DFT results

Crystal & Space group & Case & Theory & Remark & Result \\
\hline
TiPdZn2 & F-43m & Ag substituting for Pd, 1 in 8 & LDA & doubtful: it includes the strain energy of another functional's geometry & substitution energy E$_{sub}$ 1.2 eV \\
Nb$_2$CuC MAX phase(11$\bar{2}$0) slab & - & 4.7 Å thick film & GGA-PBEsol & - & WF 3.7 eV \\